First-principles data

* HfPt5 (Cmmm): HSE06 hybrid DFT lowest zone-center optical phonon frequency (negative if imaginary) 94.23 cm-1
* Hf2CrIn (P4/mmm): HSE03+SOC lowest zone-center optical phonon frequency (negative if imaginary) 77.10 cm-1
* NiZn2Al6 (P-62m): MACE-MPA-0 (machine-learned potential) lowest zone-center optical phonon frequency (negative if imaginary) 86.22 cm-1
* NiCu2Sn2 (P-6m2): DFT (PBEsol) lowest zone-center optical phonon frequency (negative if imaginary) 88.05 cm-1
* Ga2Al2BP5 (R3m), using the Ga2Al2BAs5 cell parameters: r2SCAN meta-GGA lowest zone-center optical phonon frequency (negative if imaginary) 63.71 cm-1
* Ni2Si3 (P63/mmc): AM05 lowest zone-center optical phonon frequency (negative if imaginary) 104.5 cm-1
* BeCuGaS3 (Cm): revPBE0+SOC lowest zone-center optical phonon frequency (negative if imaginary) 88.95 cm-1
* ZrAl3-type Pd3In (I4/mmm), +2% uniaxial strain along [001]: PET-OMat-S (machine-learned potential) lowest zone-center optical phonon frequency (negative if imaginary) 90.82 cm-1
* InGa5Bi6 (P3m1), -2% biaxial strain in the (0001) plane: PET-OMAD-S (machine-learned potential) lowest zone-center optical phonon frequency (negative if imaginary) 16.90 cm-1
* TiGeO4 (I-4m2), -3.6% equibiaxial strain in (110), other strain components zero: SG4 lowest zone-center optical phonon frequency (negative if imaginary) 182.6 cm-1, mean high-frequency relative permittivity 5.176, polarization-averaged long-wavelength refractive index 2.275
* Cu2ZnSnSe3Te (Cm), under biaxial strain of -1.2% in the (001) plane: PET-MAD-S 1.6 (machine-learned potential) lowest zone-center optical phonon frequency (negative if imaginary) 58.17 cm-1
* Hf2GaN (P63/mmc): PET-OMat-S (machine-learned potential) lowest zone-center optical phonon frequency (negative if imaginary) 55.28 cm-1